Computed values

compound; case; method; remark; result
layered hexagonal Al0.75Sc0.25N with Hf donors on 6.25% of the cation sublattice and compensating metal-site vacancies on 2.08% of it, flat layers imposed; Al32Sc12Hf3N48 SQS supercell, one configuration, coherent with wurtzite (0001) at -2% biaxial strain; r2SCAN+rVV10; not checked against measurements; "lattice constant a 3.208 Å; lattice constant c 4.611 Å"
zinc blende AlN with Ca on 16.7% of the cation sites and Sn on 16.7% of the cation sites; stress-free, one quasi-random Al32Ca8Sn8N48 cell; r2SCAN+rVV10; not checked against measurements; lattice constant a 4.596 Å